Computed values

ZrSe$_{2}$ (space group P4$_{2}$/nmc); r2SCAN+D3(BJ); E$_{f}$ -1.3 eV/atom
V$_{2}$ZnP$_{4}$O$_{14}$ (space group P$\bar{1}$); SevenNet-l3i5 (machine-learned potential); mean atomic volume 12 Å³ per atom
rutile-type SiO$_{2}$, P = 4 GPa; rSCAN; enthalpy with the P63/mmc phase taken as zero -103.9 meV/atom
Ga$_{2}$In$_{3}$P$_{4}$As (space group R3m), P = 8 GPa; PBE+D3; m$_{e}$* 0.12 m_0
TiW (space group P21/m), +1.5% biaxial strain in the (001) plane, other dimensions held; GGA-PBEsol; N(E) within ~0.2 eV of E$_{F}$ 1.197 states/eV per atom; mean magnitude of the group velocity on the Fermi surface 3.270 10⁵ m/s; strain energy 9.761 meV/atom; direction-averaged in-plane stress σ$_{ip}$ (positive for tension) 6.394 GPa
Ge$_{3}$Si$_{3}$N$_{8}$ (space group Imm2), +1.5% [100] uniaxial strain; GGA-PBE; directional harmonic mean hole mass ⟨1/m$_{h}$*⟩⁻¹ 0.764 m_0; strain energy 3.145 meV/atom; σ (uniaxial, tension positive) 7.050 GPa
Co$_{6}$PtFe (space group P4/mmm); EAM (force field); lowest zone-center optical phonon frequency (negative if imaginary) 113.7 cm^-1
Sn$_{2}$Ag$_{3}$Pd$_{3}$ (space group Pmm2), (100) biaxial strain, ε = -2.4%; r²SCAN; N(E) within ~0.2 eV of E$_{F}$ 0.362 states/eV per atom; direction-averaged in-plane stress σ$_{ip}$ (positive for tension) -4.762 GPa